compound	symmetry	theory	shear modulus G [GPa]	Young's modulus E [GPa]
Fe5Al6	I4/mmm	DFT-r2SCAN	99	234
CaB<sub>2</sub>C<sub>2</sub>	I4/mcm	DFT-r2SCAN	103	248
ScCo<sub>4</sub>Ge<sub>6</sub>	I-42m	DFT-r2SCAN	66	172
Cs2Cu(SO4)2·6H2O	P21/c	r²SCAN+U+rVV10	9	25
FeNi<sub>7</sub>	Fm-3m	DFT-r2SCAN	105	271
GeTe<sub>2</sub> (germanium ditelluride)	I-42d	r²SCAN+rVV10	10	24
Pb<sub>5</sub>ZrTi<sub>4</sub>O<sub>15</sub> (PZT 20/80)	P4	r²SCAN+rVV10	55	141
RaSi<sub>7</sub>P<sub>10</sub>	P1	DFT-r2SCAN	42	103
spinel nickel orthogermanate	-	r²SCAN+U	91.4	239
Ba<sub>3</sub>HfNb<sub>4</sub>O<sub>15</sub>	P4bm	r²SCAN+rVV10	83	209
SbAsS3	Pnma	r²SCAN+rVV10	16	39
Ni<sub>3</sub>Zn	I4/mmm	DFT-r2SCAN	80	211
AcSb	Fm-3m	r²SCAN+rVV10	33	82
Ta<sub>2</sub>WOs	Fm-3m	DFT-r2SCAN	145	373
HgTeO<sub>3</sub> (mercuric tellurite)	P-1	DFT-r2SCAN	17	42
sigma-Ni2P2O7	P21/c	r²SCAN+U+rVV10	76	193
Bi<sub>2</sub>CuO<sub>4</sub> (copper bismuthate)	P4/ncc	r²SCAN+U	28	72
CuCdAlS<sub>3</sub>	Cm	DFT-r2SCAN	28	73.8
Ba3Mo2O8	C2/c	DFT-r2SCAN	23	60
CdZn<sub>2</sub>O<sub>3</sub>	Imm2	r²SCAN+rVV10	29	80
Sr<sub>4</sub>H<sub>7</sub>	Pm	DFT-r2SCAN	23	56
CuBS<sub>2</sub>	I-42d	DFT-r2SCAN	69	175
Y<sub>2</sub>NiSn<sub>6</sub>	Amm2	DFT-r2SCAN	44	109
LaNiGe<sub>3</sub>	I4mm	DFT-r2SCAN	51	131
FeTiTaO<sub>6</sub>	P4<sub>2</sub>nm	r²SCAN+U	109	281
LiAg<sub>5</sub>Au<sub>4</sub>	Cmmm	DFT-r2SCAN	29	81
La<sub>2</sub>Pt<sub>8</sub>B	Amm2	DFT-r2SCAN	61	164
V3S	I-42m	DFT-r2SCAN	104	268
TiMn	Pm-3m	DFT-r2SCAN	55	136
Ca<sub>2</sub>(Se<sub>2</sub>O<sub>5</sub>)(SeO<sub>3</sub>)	P-1	DFT-r2SCAN	23	59
LiClO<sub>4</sub> (lithium perchlorate)	Pnma	DFT-r2SCAN	18	45
Ti<sub>3</sub>Se	I-4	DFT-r2SCAN	63	164